First-principles data

r2SCAN meta-GGA run on Sn3Si5 (P1) finished: density of states N(E) averaged over approximately EF ± 0.4 eV = 0.128 states/eV per atom
PBE+D3(BJ) run on rhombohedral BiSbSe2Te (R3m), 2D sheet, 1L finished: ionization energy = 5.6 eV
HSE06@PBE run on CaBrCl (P2/m), (110) surface, 14.2 Å film finished: theoretical direct band gap = 5.892 eV
PET-OMat-S+D3(BJ) (machine-learned potential) run on hexagonal ordered Ge1.5Si1.5N4 (P-6), neutral Si monovacancy (VSi), 28-atom cell, μi = μi(pure element) finished: ΔEf = 11.6 eV
DFT (PBEsol) run on fcc Cu, neutral O interstitial defect (O_i), 27 atoms/cell finished: density of states N(E) averaged over approximately EF ± 0.4 eV = 0.275 states/eV per atom
DFT (PBE) run on tetragonal ordered MgSn0.5Si0.5N2 (I-4), Sn-site Ga (GaSn), 1 out of 4 finished: ΔE_sub = 0.6 eV
DFT (PBEsol) run on trigonal ordered Cd0.5Mg0.5S (P3m1), (11-20) surface plane, 6.1 Å thick film finished: specific surface energy = 0.5 J/m^2
PBE+D3(BJ) run on rock-salt RbF (Fm-3m), (001) surface plane, 23.0 Å thick film (remark: doubtful: it includes the strain energy of another functional's geometry) finished: specific surface energy = 0.3 J/m^2
DFT (PBE) run on trigonal HfNb2CN2 (P-3m1), neutral Hf monovacancy (VHf), 24-atom cell, μi = μi(pure element) (remark: doubtful: it includes the strain energy of another functional's geometry) finished: ΔEf = 1.7 eV
WC run on trigonal Mg6S2Se3Te (P3m1), Se-site Br (BrSe) (site 1 of 3), 1 out of 12 (remark: doubtful) finished: net spin magnetic moment per cell = 0.000 Bohr magnetons, maximum spin magnetic moment on a single atom = 0.000 Bohr magnetons
r2SCAN meta-GGA run on gamma′-TiCo3, (111) surface plane, 4.1 Å thick film (remark: doubtful) finished: density of states N(E) averaged over approximately EF ± 0.2 eV = 1.107 states/eV per atom, spin polarization P close to the Fermi level = -71.40 %, maximum spin magnetic moment on a single atom = 1.561 Bohr magnetons
DFT (PBEsol) run on orthorhombic VCoAg (Imm2), (100) surface plane, 4.5 Å thick film (remark: doubtful) finished: density of states N(E) averaged over approximately EF ± 0.2 eV = 1.201 states/eV per atom
DFT-LDA run on monoclinic ordered W0.5Mo0.5S0.5Te1.5 (C2/m), 2D sheet, 2 monolayers finished: electron affinity χ = 4.3 eV
PET-OMAD-S (machine-learned potential) run on trigonal Ge4SiC3 (P3m1) finished: average volume per atom = 14 Å3/atom
PBE+D3(BJ) run on monoclinic ordered BiBr1.5I1.5 (Cm), 2D sheet, 2 monolayers finished: electron band mass = 0.42 mₑ
MACE-MPA-0 (machine-learned potential) run on rock-salt KI, (001) surface plane, 14.4 Å thick film finished: specific surface energy = 0.1 J/m^2; vs observed: surface energy = 0.139 J/m² ((001) face, extrapolated to 0 K, cleavage or contact angle)
PET-MAD-S 1.6 (machine-learned potential) run on tetragonal PtAgIrAu3 (P4mm) finished: C44 = 25.32 GPa, frequency of the highest optical mode at Γ in the computed cell = 178.9 cm⁻¹, mixing enthalpy with respect to P4mm PtAg2Au3 and P4mm PtIr2Au3 = 76.01 meV per atom
WC run on tetragonal BeO (P42/mnm), (110) surface plane, 8.2 Å thick film (remark: doubtful: the cell's symmetry or starting geometry may have kept it from a lower structure) finished: ionization energy = 5.2 eV
DFT (PBEsol) run on cubic Ti3Ag (Pm-3m), (111) surface plane, 9.3 Å thick film finished: specific surface energy = 1.9 J/m^2
MACE-MPA-0 (machine-learned potential) run on BN, N-site O (ON) in a sheet, 1 out of 16 finished: ΔE_sub = -1.5 eV
rSCAN run on alpha-Sc, (0001) surface plane, 10.2 Å thick film (remark: doubtful: it includes the strain energy of another functional's geometry) finished: specific surface energy = 1.3 J/m^2
DFT (PBEsol) run on W2GeSi3 (Cmmm), Mo substituting for W (next to 10 Si), 1 in 8 finished: length of lattice vector a = 6.459 Å, cell parameter along the b axis = 15.81 Å, c lattice constant = 3.227 Å, doped-site bond distance d_avg, averaged over the 10 nearest neighbours = 2.611 Å, volumetric strain based on volume per atom = -0.068 %
WC run on Mn2BiAs (P-6m2), (11-20) surface, 7.6 Å film finished: theoretical energy band gap = 0.0 eV
DFT (PBEsol) run on tetragonal Ti2HfCN2 (I4/mmm), (110) surface plane, 6.6 Å thick film finished: density of states N(E) averaged over approximately EF ± 0.2 eV = 0.288 states/eV per atom